Calculated properties

- SiC [#186], interstitial He at the double Shockley stacking fault (6,2) on (0001), 4H polytype, Zhdanov stacking sequence running towards the silicon face, in the 0 charge state: r2SCAN (VASP) Bader partial charge of helium at the most energetically favourable position within or adjacent to the fault -0.1 e, minimum He–Si separation for the most stable site at or adjacent to the fault 1.943 Å, net atomic charge of He from Bader analysis, far from the fault -0.1 e, shortest He–Si bond length far from the fault 2.010 Å, defect relaxation volume away from the fault, in the bulk-like region 3.4 Å^3
- AlN (amorphous), one He atom, transition state at the bottleneck of one cell, ring of 4 Al and 4 N atoms, centered 1.82 Å from the nearest atom of the unperturbed glass, shortest He–Al distance 1.96 Å: r2SCAN+rVV10 (remark: a learned potential made the glass) net atomic charge on He (Bader) -0.09 e, greatest distance moved by any atom of the glass 0.21 Å, E_strain (glass) 0.41 eV